Computed values

## MoWS2Se2 (Pm)
DFT-LDA results
m_h* (harmonic average over directions): 0.756 m_e

## Ti3Co3GeSi2 (P-6)
DFT (r2SCAN) results
remark: doubtful: it includes the strain energy of another functional's geometry
E_f: -0.69 eV atom⁻¹

## MoTiSe4 (Pmma), under an applied pressure of 2 GPa
DFT-LDA results
calculated band gap E_g: 0.00 eV

## PbGeMo2Te6 (R3), +3% biaxial strain in the (0001) plane
LDA (VWN) results
magnetization M: 0.38 μB/atom

## InNaBr4 (P3m1), lattice parameters set to AgInBr4 values
r2SCAN+D4 results
remark: doubtful: the gap is so narrow that the bands may be crossed or inverted
calculated band gap E_g: 0.08 eV

## GeHf2O6 (C222)
DFT (PBE) results
E_f: -2.75 eV atom⁻¹

## Mn2Co3Ni3 (P-4m2), +2% uniaxial strain along [001], other dimensions held
MACE-MPA-0 (machine-learned potential) results
strain-induced change in total energy: 3.845 meV/atom
tension-positive uniaxial stress: 5.329 GPa

## scandium orthoaluminate (ScAlO3) (R3c)
DFT (PBEsol) results
calculated direct band gap: 4.814 eV

## Gd3CSb (Pm-3m)
LDA (VWN) results
remark: doubtful
mean density of states in a window of roughly ±0.2 eV centred on E_F: 1.036 states/eV per atom
spin polarisation near the Fermi level: -42.04 %

## PtMoSi (F-43m)
DFT (r2SCAN) results
average volume per atom: 17.1 Å3/atom

## SnSi3O8 (Immm)
DFT (PBE) results
m_e*: 0.33 m_e

## ScCaRbN2 (P-4m2)
DFT (r2SCAN) results
m_e*: 0.44 m_e